First-principles data

compound  symmetry  case  method  work function Φ [eV]  measured
HfSn  -  (11-20) film, about 8 Å thick  PBEsol  3.74  -
ZrTi2C3  P-3m1  (10-10) surface, 5.5 Å film  r²SCAN  4.21  -
MoSi2-type Zr2Pd  I4/mmm  (100) surface, 6.6 Å film  r²SCAN  3.35  -
hexagonal close-packed zinc  -  (10-11) facet, 8.3 Å slab  MS2  4.28  Zn (P63/mmc): work function = 4.2 eV (photoelectric emission)
molybdenum diphosphide  C2/m, No. 12  (100) facet, 11.1 Å slab  PBEsol  4.67  -
CsCl-type ZrOs  -  (110) facet, 9.3 Å slab  PBE  4.35  -
α-bismuth  -  (0001) facet, 7.8 Å slab  PBEsol+SOC  3.89  Bi (rhombohedral, R-3m): work function = 4.2 eV
W2MoGe3Si3  Cm, No. 8  (010) facet, 7.0 Å slab  PBE  4.33  -
ordered W0.5Mo0.5N  P3m1, No. 156  (11-20) facet, 8.7 Å slab  PBEsol  4.24  -
rutile vanadium dioxide  P4_2/mnm, No. 136  (001) facet, 4.3 Å slab  RPBE  4.81  VO2 (P21/c): work function = 4.81 eV
ordered Mg2Si0.5Ge0.5  R-3m, No. 166  (11-20) facet, 6.8 Å slab  PBE  4.10  -
indium nitride  -  (110) surface slab, ~8 Å thick, outermost In replaced by Y  RPBE  2.68  -